Compound & System & Functional & Remark & ε(+2/+1) − E$_{VBM}$, a-InGaZnO$_{4}$ [eV] \\
\hline
O vacancy next to 2 substitutional N on 2 neighboring O sites, near the interface of amorphous Al$_{2}$O$_{3}$ on amorphous InGaZnO$_{4}$ & 0.4 Å into the amorphous Al2O3 from interface 2 & HISS & one site in one model; a metastable level in HSE06; the defect moves or rebonds away from this site; includes a wider rearrangement of the stack; an unsure charge correction; the same calculation in HSE06 missed its lab check & 3.40 \\
model 2 of the a-SiO$_{2}$/a-InGaZnO$_{4}$ interface with a nearby oxygen vacancy & 1.2 Å into the amorphous InGaZnO4 from interface 1 & DFT-HSE06 & one site in one model; one charge is only metastable; the defect moves or rebonds away from this site; a nearby site is lower; a lower structure may be missing; this method missed its lab check & 3.63 \\